| compound | space group | functional | remark | formation energy by the RPA [eV per atom] |
|---|---|---|---|---|
| Ti2CS | P63/mmc | the RPA on formation and cohesion (on r²SCAN's orbitals) | from hcp Ti | -1.37 |
| TaLaSr$_2$O$_6$ | P2$_1$ | the RPA on formation and cohesion (on r²SCAN's orbitals) | - | -3.35 |